DFT results

vdW-DF predicts that ZnAl4As4S in R3m has a hole mass (harmonic mean over directions) of 0.329 m_e. mBEEF predicts that Zr2Pd2InAs in I-42d has a hole mass (harmonic mean over directions) of 0.649 m_e.